Simulation summary

crystal, system, method, remark, "ETS − EIS, with the adsorbed reactant as initial state [eV]"
dissociation of adsorbed Pt(CH₃)₂(CO)₂ into adsorbed Pt(CH₂)(CH₃)(CO)₂ and adsorbed H on the Si-terminated (011) surface of PtSi (b < a < c setting) precovered with 5.7 Cl per nm², surface cell area 1.58 nm², RPBE//rev-vdW-DF2, "the surface itself rearranges; the reactant is unbound in this method, so this means little", 2.57